Crystal & Symmetry & System & Method & Remark & Result \\
\hline
a-Si$_{3}$N$_{4}$ with 4.3 NH$_{2}$/nm² and 4.3 NH/nm² & - & reaction [C5H7O2]* + Ru(dmbd)(CO)3 → [C5H7O2]Ru(dmbd)(CO)2* + CO (Ru(dmbd)(CO)3 = tricarbonyl(2,3-dimethylbutadiene)ruthenium) at a full inhibitor layer of acetylacetone (enol) (bound by Hacac + NH2* → C5H7O2* + NH3; 3.4 per nm²), 1.16 nm² supercell, gas pressure 10 Pa & transition-state theory on rev-vdW-DF2//r²SCAN+rVV10 & not checked against measurements; an unconfirmed saddle; its edge-sharing tetrahedra may be unusually reactive; one patch of a glass that a learned potential made; the slab has a lower form; with estimated vibrations & log10 of the net rate per site in s⁻¹ at 150 °C, for this reaction in the absence of competing ones -13.6; log10 of the net rate per site in s⁻¹ at 250 °C, for this reaction in the absence of competing ones -11.1; log10 of the net rate per site in s⁻¹ at 350 °C, for this reaction in the absence of competing ones -9.3 \\
In,Ta-codoped polar orthorhombic HfO$_{2}$ (Pca2₁) with 12.5% In and 12.5% Ta on the cation sites & - & zero pressure, single Hf$_{24}$In$_{4}$Ta$_{4}$O$_{64}$ SQS realization, lowest switching path found with all atoms free to move independently, 32 f.u. & DFT-r2SCAN & not checked against measurements; the saddle is unconfirmed & polarization switching barrier 27.5 meV per formula unit \\
α-quartz SiO2 & P3221 & C on O's site next to P on Si's site, charge 0, spin 1/2, about C1 symmetry, nucleus: O with 2 Si at 1.60 to 1.63 Å, 2.85 Å from the atom with the most spin & DD-PBE0 on HSE06 geometries & - & isotropic ¹⁷O hyperfine constant A$_{iso}$ -1.22 MHz; A$_{dip}$(¹⁷O) (A∥ = A$_{iso}$ + 2A_dip) -1.38 MHz; electric quadrupole interaction constant eQV_zz/h of O-17 -5.35 MHz; Voronoi atomic spin population ρ 0.008 electrons \\
noncentrosymmetric orthorhombic Pca2₁ polymorph of ZrO$_{2}$ & - & (001) film, +1% biaxial strain, homogeneous switching via Pbcm with O crossing the cation planes & r²SCAN+rVV10 & - & volume per cation site (TS) 33.32 Å^3; calculated E$_{g}$ (at the transition state) 4.26 eV \\
amorphous InGaZnO$_{4}$ with a low mass density of 5.53 g cm⁻³ & - & Ga atom (bonded to 4 O at 1.81 to 1.95 Å), no defects, quench #2 & HSE06 on r²SCAN geometries & such values missed their lab check; a learned potential made the glass & ⁷¹Ga quadrupolar coupling constant C_Q 18.9 MHz \\
alpha-As$_{2}$Te$_{3}$ & #12 & Hf on the As site (HfAs), Wyckoff position 4i, 6-fold coordinated by Te, average bond length 2.87 Å & DFT-HSE06 & this method missed its lab check & most positive stable charge state 1 e; minimum stable charge q$_{min}$ 0.00 e \\
Ir(111), with a quarter layer of O in fcc hollows (2×2) & - & periodic surface cell, 1.02 nm² in area & RPBE//r²SCAN+rVV10 & - & Φ 5.43 eV \\
perovskite-type SrTiO$_{3}$ & - & (110) film at -3% biaxial strain, space group Imm2, pseudocubic axes a ≤ b & DFT-PBEsol & not checked against measurements; functionals disagree on whether it's polar; the cell is polar, so this may be a frozen ferroelectric's response; omits the quantum motion that keeps real SrTiO3 non-polar & ionic dipole moment per unit volume from formal charges 8.1 μC/cm² \\
Al at the coincidence interface of Ru(0001) with Al-terminated α-Al2O3(0001) & - & solute coverage 1 atom per 0.76 nm², 3:1 coincidence cell, 30° rotation, Al$_{2}$O$_{3}$ strained -1.6% and -1.6% & DFT-r2SCAN & this method missed its lab check; an idealized interface, with no sites tried inside the Al2O3; the cell's two interfaces act on each other across the thin layer & change in Griffith work of interfacial separation per solute atom (Rice-Wang, negative if embrittling), solute on the ruthenium fracture surface -0.41 eV; work of separation with solute minus that without, per area (solute on the Ru side of the fracture) -0.09 J m⁻² \\
CuZrGeAs & #129 & structure optimized with r2SCAN & LAK & - & ballistic conductance per unit area across the (001) plane 0.112 ×10¹⁵ S/m²; ballistic conductance per unit area across the (100) plane 0.247 ×10¹⁵ S/m²; ballistic conductance per unit area across the (110) plane 0.213 ×10¹⁵ S/m²; ballistic conductance per unit area across the (101) plane 0.235 ×10¹⁵ S/m²; ballistic conductance per unit area across the (111) plane 0.209 ×10¹⁵ S/m² \\
O_i near the o-HfO$_{2}$(100)/a-SiO$_{2}$ interface & - & 6.2 Å into the amorphous SiO2 from interface 2, bonded to 2 Si at charge 0, bonded to 2 Si at charge -2, Fermi level at the VBM of orthorhombic HfO2, against O2 molecules & HISS & one site in one model; its depth differs with its charge; not checked against measurements & defect formation energy in charge state -2 8.96 eV \\
GeSi$_{3}$ & #115 & Te on the Ge site (TeGe), chemically ordered alloy & r²SCAN with HSE06 band edges & a further charge may be stable; this method missed its lab check & most positive stable charge state 2 e; minimum stable charge q$_{min}$ 0.00 e \\
B-Ta2O5 & C2/c & interstitial Fe & DFT-HSE06 & a lower state may be missing; a further charge may be stable; the carriers may be the host's own; a charge may not be stable; this method missed its lab check & most positive stable charge state 6 e \\
SiC-capped bcc Mo(100), thin cap generated by melt-quench & - & 44 atoms/nm² layer, averaged over 2 samples, 159 Å² surface cell & r²SCAN + Boltzmann transport & this method missed its lab check; a learned potential made the layer; the bare face reconstructs in this cell & 1 - p (0 for a specular surface) 0.592; slope of film resistivity versus inverse thickness per surface, thick-film limit 7.57 μΩ cm nm \\
an O vacancy near the interface of orthorhombic Hf0.5Zr0.5O2(100) on amorphous SiO2 & - & 0.3 Å into the orthorhombic Hf0.5Zr0.5O2 from interface 1, total charge +2, reaction: H in the O vacancy + H on a nearby anion → the vacancy + H2 & HSE06 + transition-state theory with a kT/h prefactor & one path at one site in one model; an end point may not be fully relaxed; more than one step, with one saddle converged; not checked against measurements & log10(k$_{f}$/s⁻¹) with zero-point energy correction at 125 °C 10.2; log10(k$_{f}$/s⁻¹) with zero-point energy correction at 400 °C 11.6 \\
complex of N_S and an adjacent in-plane V_S in a free-standing 2H-phase MoS$_{2}$ monolayer & - & - & DFT-HSE06 & a lower bound, as the guest's own compounds aren't counted; not checked against measurements & formation energy at q = 0 under molybdenum-rich conditions with N$_{2}$ gas as the nitrogen source 2.15 eV; formation energy at q = 0 under sulfur-rich conditions with N$_{2}$ gas as the nitrogen source 5.07 eV \\
bcc W(110) / 7 atomic planes of N-terminated rock-salt TiN(111) / hcp Ru(0001) junction & - & bottom-to-top order, 10:9:12 commensurate interface supercell (surface cells per layer), max. strain 3.1%, layer-to-layer twist of close-packed rows 0°, then 29° & DFT-r2SCAN & an idealized interface & interlayer distance from the underlying W to the TiN 1.22 Å; shortest W-N distance across the bottom TiN/W interface 2.06 Å; shortest W-Ti distance across the bottom TiN/W interface 2.87 Å \\
Na–Ca pair (neutral atoms, isolated) & - & lowest-energy state found, with respect to the isolated atoms & scalar-relativistic CCSD(T) & not checked against measurements & interatomic potential at 0.4 Å 1039.9 eV; interatomic potential at 0.45 Å 763.8 eV; interatomic potential at 0.5 Å 559.4 eV; interatomic potential at 0.6 Å 316.4 eV; interatomic potential at 0.7 Å 193.4 eV; interatomic potential at 0.8 Å 127.1 eV \\
the gas-phase dissociative ionization e⁻ + IrCl3(OH) → IrCl2(OH)⁺ + Cl + 2 e⁻ & - & - & PBE0-D3(BJ)//ωB97X-D3(BJ) & not checked against measurements & thermodynamic threshold energy at 0 K 11.53 eV \\
CoB & Pnma & r2SCAN structure, axes b < c < a & LAK + Boltzmann transport with a constant mean free path & the same calculation in r2SCAN missed its lab check; it has a gap, or nearly one, in some functional, so may be no metal & initial slope dρ_H/dB of the ordinary Hall resistivity for B ∥ a at 295 K (negative if electron-like) -15.2 ×10⁻¹⁰ m³/C; 295 K ordinary Hall coeff. (low field, B along b, − for electrons, + for holes) -19.1 ×10⁻¹⁰ m³/C; initial slope dρ_H/dB of the ordinary Hall resistivity at 295 K for B ∥ c (negative if electron-like) 33.3 ×10⁻¹⁰ m³/C; ordinary ⟨R$_{H}$⟩ (295 K, B → 0, orientation average) -0.339 ×10⁻¹⁰ m³/C \\
diamond(111), with one H on each top C atom & - & band of the symmetric Hf-Cl stretch of Cl bonded to Hf (one mode per cell) at the reacting site after the step C-H* + HfCl4 → C-HfCl3* + HCl, 0.9 nm² cell & DFT-PBEsol & not checked against measurements; the product may have lower forms; less sure, as it couples to atoms that were held; rough, from few k-points & infrared band strength per cell, summed over the two in-plane axes 1.0 km/mol \\
interstitial O in amorphous In-Ga-Zn oxide (In:Ga:Zn = 3:2:1) & - & at a site where it rests at charge 0 as a peroxide ion, with O bonded to In at 2.13 Å, and O bonded to In at 2.26 Å, In at 2.36 Å, In at 2.37 Å, Fermi level at the conduction band minimum, against ½O2 & DFT-HSE06 & a learned potential made the glass; not checked against measurements, and a related check on crystals missed; one site in one model & formation energy in charge state 0 0.55 eV; formation energy in charge state -2 -0.65 eV \\
Au & #225 & under uniaxial tension along [100], all other stress components relaxed & DFT-r2SCAN & - & ΔV/V$_{0}$ at 1% tensile strain 0.1 %; ΔV/V$_{0}$ at 2.5% tensile strain 0.2 %; ΔV/V$_{0}$ at 5% tensile strain 0.6 %; ΔV/V$_{0}$ at 7.5% tensile strain 1.2 % \\
monoclinic HfO2 & P21/c & Mo on Hf's site, charge +1, spin 1/2, about C1 symmetry, nucleus: Hf with 7 O at 2.04 to 2.28 Å, 3.4 Å from the atom with the most spin & DFT-HSE06 & - & Voronoi atomic spin population ρ 0.004 electrons; atomic d spin population ρ$_{d}$ (PAW sphere) 0.003 electrons \\